DFT results

La2InTe (Cmcm) was studied in r2SCAN meta-GGA, where its formation energy equals -1.25 eV per atom. NaCa2PrF8 (I4/mmm) was studied in r2SCAN+rVV10, where its formation energy equals -4.13 eV per atom. La3RuIn (Ama2) (no spin) was studied in r2SCAN meta-GGA, where its formation energy equals -0.42 eV per atom. Within r2SCAN meta-GGA, Ag2CuSbS4 (I-4) is found to have a formation energy of -0.23 eV per atom. Within r2SCAN meta-GGA, SrHfP2 (R-3m) is found to have a formation energy of -1.40 eV per atom. Within r2SCANh, Mg14CdZnO16 (P4/mmm) is found to have a formation energy of -2.76 eV per atom. Within r2SCAN meta-GGA, Ge(TeO3)2 (P21/c) is found to have a formation energy of -1.32 eV per atom. Within r2SCAN meta-GGA, Ca4RhIn (C2/c) is found to have a formation energy of -0.42 eV per atom. Sc4NiIr2 (I4/mmm) was studied in r2SCAN meta-GGA, where its formation energy equals -0.78 eV per atom. YSb5O14 (Pnma) was studied in r2SCAN meta-GGA, where its formation energy equals -1.54 eV per atom. In experiments on InS (Pnnm), the formation enthalpy is -133.9 kJ/mol (298 K). InS (P63/mmc) was studied in optB86b-vdW, where its formation energy equals -0.55 eV per atom. ternary skutterudite Ge3Ir2S3 was studied in r2SCAN+rVV10, where its formation energy equals -0.59 eV per atom.